{"compound": "clean α-Al2O3(0001) slab", "system": "surface Al atom (bonded to 3 O, and to N of the adsorbate; 0.3 Å above the adsorbate-free surface's top heavy atom) beside reacted SiH3(NEt2) (split into C4H12NSi (on Al and O) and H (on Al)), adsorbed at an areal density of 0.73/nm²", "method": "PBEsol ΔSCF on r2SCAN+rVV10 geometries", "remark": "its lab check passed, but had no case like this; its calibration, in a metal, may not carry over; other products may be lower", "E_B(Al 2p3/2) (adsorbate-free surface E_vac = 0, calibrated to one experimental line) [eV]": 78.04}
{"compound": "free pair of neutral neon and zinc atoms", "system": "lowest electronic state obtained, classical binary collision, repulsive part of the potential only, energy in the centre-of-mass frame", "method": "scalar-relativistic CCSD(T)", "remark": "not checked against measurements", "transport cross-section σ_tr at E = 100 eV [Å²]": 2.67, "transport cross-section σ_tr at E = 300 eV [Å²]": 1.55, "transport cross-section σ_tr at E = 1000 eV [Å²]": 0.722, "transport cross-section σ_tr at E = 3000 eV [Å²]": 0.331}
{"compound": "free pair of neutral selenium and rhenium atoms", "system": "lowest-lying state found, unrestricted orbitals", "method": "scalar-relativistic MP2", "remark": "unlike r2SCAN's", "net number of unpaired electrons at 1.8 Å": 1}
{"compound": "cyclic adsorbate cyclo[CCHCHCHCHCH] on a Pt(111) slab", "method": "rev-vdW-DF2", "net Bader charge of the adsorbate [e]": 0.07, "work function shift on adsorption at 1 adsorbate per 1.29 nm² [eV]": -1.07, "highest adsorbate normal-mode frequency (harmonic approximation) [cm^-1]": 3075}